RPBE//rev-vdW-DF2 gives the reaction H2O* → OH* + H* on Mo(110) precovered with 2.7 CH2CHCH2 per nm² (1.12 nm² cell) (remark: not checked against measurements) a reaction energy relative to isolated adsorbed species, without coadsorbate interactions of -1.17 eV.

rev-vdW-DF2//r²SCAN+rVV10 predicts that the reaction RuO4 → RuO3* + O* at a full inhibitor layer of hexafluoroacetylacetone (enol) (bound by Hhfac → C5HO2F6* + ½ H2; 2.5 per nm²), less one molecule per cell, on bare Ru(0001) (1.57 nm² cell) (remark: not checked against measurements; the inhibitors move aside, over an unknown barrier) has a reaction energy from the separated reactants to the adsorbed products of -4.40 eV.